Calculated properties

Within transition-state theory on HSE06-D3(BJ)//r2SCAN+rVV10, the reaction O-[C8H11O2Si]* + HfCl4 → O-HfCl3* + [C8H11O2Si]Cl at a full inhibitor layer of trimethoxy(phenyl)silane (bound by SiPh(OMe)3 + H* → SiC8H11O2* + CH4O; 2.1 per nm²) on amorphous SiO₂ surface bearing 4.1 OH groups per nm² (10 Pa gas pressure, 1.45 nm² cell) (remark: not checked against measurements; one patch of a glass that a learned potential made; the slab has a lower form; with estimated vibrations) is found to have a log10 of the rate constant from the adsorbed state in s⁻¹ at 250 °C of -12.4.